First-principles data

With PW91, we obtain for Ag3Cu3Sn2 (Pm) (remark: doubtful: it includes the strain energy of another functional's geometry) a formation energy of 0.08 eV per atom. Calculations on monoclinic Cs4P2S5 (#8) with r2SCAN meta-GGA (remark: doubtful: it includes the strain energy of another functional's geometry) yield a formation energy of -1.05 eV per atom. With GGA-PBE, we obtain for orthorhombic SbNbTe4 (#65) (remark: doubtful: it includes the strain energy of another functional's geometry) a formation energy of -0.02 eV per atom. With rev-vdW-DF2, we obtain for orthorhombic WMo2ReS8 (#44) (remark: doubtful: it includes the strain energy of another functional's geometry) a formation energy of -0.88 eV per atom. With r2SCAN meta-GGA, we obtain for monoclinic Ti5MoC6 (#12) a formation energy of -0.90 eV per atom. Calculations on rhombohedral Ge7Sn5 (#146) with DFT-LDA (remark: doubtful: it includes the strain energy of another functional's geometry) yield a formation energy of 0.05 eV per atom. Calculations on monoclinic SnC8Si (#8) with GGA-PBE yield a formation energy of 0.80 eV per atom. Calculations on MoReSe4 (Cm) with rev-vdW-DF2 yield a formation energy of -0.40 eV per atom. Calculations on cubic Al3Zn (#221) with PET-OMat-S (machine-learned potential) yield a formation energy of 0.03 eV per atom. With DFT-LDA, we obtain for Pt4Se7Te (Cm) (remark: doubtful: it includes the strain energy of another functional's geometry) a formation energy of -0.41 eV per atom. With GGA-PBEsol, we obtain for orthorhombic MnFe2Pd4Ni5 (#25) a formation energy of -0.08 eV per atom. With LAK, we obtain for tetragonal MgSnO2 (#107) (remark: doubtful: it includes the strain energy of another functional's geometry) a formation energy of -2.09 eV per atom.